DFT results

When the elementary step P2* → 2P* on the Ru(10-15) surface is calculated with optB88-vdW//rev-vdW-DF2 (remark: the same calculation in rev-vdW-DF2 missed its lab check; the saddle has no imaginary mode on a rigid slab; the top lies below the separated reactants or products), the transition-state energy relative to the adsorbed reactant is -0.01 eV.

We ran RPBE//rev-vdW-DF2 on the elementary step CCCHCHCCO* + * → CCHCHCC* + CO* on Mo(111) (remark: the saddle has no imaginary mode on a rigid slab) and found that its transition-state energy relative to the adsorbed reactant is 0.64 eV.